Computed values

When the aqueous equilibrium [Cr(H2O)6]³⁺ + C3H4N2 ⇌ [Cr(C3H4N2)(H2O)5]³⁺ + H2O (ligand, in any protonation state: pyrazole) is calculated with ωB97M-V/C-PCM//B3LYP-D4 with no outer waters (remark: the same calculation in ωB97M-V/SMD missed its lab check), the decadic logarithm of the complexation constant at 25 °C is 6.8. We ran r²SCAN+rVV10 on an O atom (in OH; bonded to H, and to Si of the surface; accepting an H bond from O) of reacted H2O2 (split into 2 × OH (on Si)) on Si(100)-2×1 surface saturated with H–Si–Si–OH dimers, all oriented the same way within a row (coverage 0.85 per nm²) (remark: other products may be lower) and found that its internuclear distance of the oxygen-hydrogen bond is 0.96 Å, its O–Si bond length to the surface is 1.66 Å, its H-bond distance as acceptor, measured to the H on the donor O is 2.05 Å and its z − z(top heavy atom of the adsorbate-free surface) is 0.7 Å. We ran r²SCAN+rVV10//rev-vdW-DF2 on POF3* dissociation to PF2O* + F* at the (211) surface of rhodium (remark: the same calculation in rev-vdW-DF2 missed its lab check; the slab's lower magnetic state isn't used) and found that its activation barrier relative to the adsorbed reactant is 0.14 eV and its apparent activation barrier, referenced to the gas-phase reactant is -0.91 eV. We ran r²SCAN+rVV10 on a single Ir atom adsorbed on Mo(211) (remark: the program warned about an electronic state; the slab's magnetism may be an artefact) and found that its d_min(adatom–Mo) at the lowest-energy adsorption site is 2.45 Å, its h_ad at the global-minimum site (zero at the clean surface's outermost atom) is 1.07 Å, its Bader charge in the most favourable adsorption site is -1.03 e and its size of the adatom's Hirshfeld spin moment at its lowest-energy binding site is 0.01 μ_B.